Q: What does r2SCAN meta-GGA give for one impact of a neutral 25 eV H atom on bare Si(100), with buckled dimers (p(2×2)) (incident along the normal, on a line that passes 1.79 Å from Si at the top and 0.84 Å from Si 1.4 Å below the top, slab at 0 K) (remark: not checked against measurements; the pseudopotentials make the closest collision's repulsion too low; a longer run might end differently; one trajectory, not a mean; too near zero to tell its sign)?
A: The lasting energy change (of the relaxed slab and whatever left it, at rest, over the untouched slab and the free projectile) is 0.19 eV.

Q: What does r2SCAN+rVV10 on r2SCAN geometries give for one impact of a neutral 50 eV Ar atom on clean (100) surface of germanium with buckled dimers in a p(2×2) arrangement (incident along the normal, aimed at a point 0.1 Å from the middle of the widest gap between the top atoms, on a line that passes 1.88 Å from Ge 1.6 Å below the top and 0.26 Å from Ge 3.0 Å below the top, slab at 0 K) (remark: not checked against measurements; not converged with the k-mesh; one trajectory, not a mean; too near zero to tell its sign)?
A: The lasting energy change (of the relaxed slab and whatever left it, at rest, over the untouched slab and the free projectile) is 0.30 eV.

Q: What does RPBE on r2SCAN geometries give for one impact of a neutral 50 eV Xe atom on fluorinated monoclinic HfO2(-111), with 18.3 F per nm² (incident along the normal, on a line that passes 1.14 Å from F 1.0 Å above the top and 1.30 Å from Hf 0.5 Å below the top, slab at 0 K) (remark: not checked against measurements; one trajectory, not a mean)?
A: The lasting energy change (of the relaxed slab and whatever left it, at rest, over the untouched slab and the free projectile) is 1.75 eV.

Task: estimate the PBEsol on r2SCAN geometries result for one impact of a neutral 5 eV F atom on a-SiO₂ with 1.4 free OH/nm² (incident along the normal, on a line that passes 0.34 Å from O 0.6 Å below the top and 1.46 Å from Si 1.2 Å below the top, slab at 0 K) (remark: not checked against measurements; one trajectory, not a mean; a learned potential made the glass).
Answer: lasting energy change (of the relaxed slab holding the F and whatever left it, at rest, over the untouched slab and the free projectile) -2.75 eV

Q: What does r2SCAN+rVV10 on r2SCAN geometries give for one impact of a neutral 50 eV Ar atom on β-Si₃N₄(0001) with 6.0 NH₂ and 6.0 NH groups per nm², F-substituted at 4.0 NH₂ sites per nm² (incident along the normal, aimed at a point 0.1 Å from the highest Si atom, on a line that passes 0.54 Å from H 0.8 Å above the top and 0.95 Å from N at the top, slab at 0 K) (remark: not checked against measurements; a longer run might end differently; one trajectory, not a mean)?
A: The lasting energy change (of the relaxed slab and whatever left it, at rest, over the untouched slab and the free projectile) is 6.27 eV.

Task: estimate the RPBE on r2SCAN geometries result for one impact of a neutral 35 eV Ar atom on WSe₂ (monolayer) (incident along the normal, on a line that passes 0.51 Å from Se at the top and 1.48 Å from W 1.7 Å below the top, slab at 0 K) (remark: not checked against measurements; a longer run might end differently; one trajectory, not a mean).
Answer: lasting energy change (of the relaxed slab and whatever left it, at rest, over the untouched slab and the free projectile) 4.53 eV

Task: estimate the r2SCAN meta-GGA result for one impact of a neutral 35 eV Ar atom on Si0.5Ge0.5(100)-(2×1), with one Cl on each dimer atom (incident along the normal, aimed at a point 0.1 Å from the highest atom, which is Cl, on a line that passes 0.10 Å from Cl 2.0 Å above the top and 0.75 Å from Ge at the top, slab at 0 K) (remark: not checked against measurements; a longer run might end differently; one trajectory, not a mean).
Answer: lasting energy change (of the relaxed slab and whatever left it, at rest, over the untouched slab and the free projectile) 5.31 eV

Q: What does PBEsol on r2SCAN geometries give for one impact of a neutral 5 eV F atom on MoS₂ (monolayer) (incident along the normal, aimed at a point 0.1 Å from the highest Mo atom, on a line that passes 1.77 Å from S at the top and 1.80 Å from S at the top, slab at 0 K) (remark: not checked against measurements; one trajectory, not a mean)?
A: The lasting energy change (of the relaxed slab holding the F and whatever left it, at rest, over the untouched slab and the free projectile) is -1.88 eV.